| Formula | Space group | Case | Theory | Density of electronic states g(E) within roughly 0.4 eV on either side of the Fermi level [states/eV per atom] |
|---|---|---|---|---|
| Ca2Zn4GeSi3 | C222 | Ga substituting for Si (5-fold site), 1 in 9 | DFT (PBEsol) | 0.200 |